r2SCAN+SOC gives Mg2Sc2Pd5Pt7 (space group No. 121) (remark: doubtful: it includes the strain energy of another functional's geometry) a formation energy referenced to the P4/mmm phases of MgScPd6 and MgScPt6 of -5.772 meV/atom.